| Crystal | Symmetry | Case | Functional | Ionization energy [eV] |
|---|---|---|---|---|
| AlWO$_{4}$(1 1 0) surface | C2/m | thickness t = 14.5 Å | HSE06 hybrid DFT | 6.1 |